Simulation summary

Compound	Symmetry	System	Method	Work function [eV]
Pd2CoHf6 (010)	Amm2	6.9 Å slab	r2SCAN+rVV10	4.1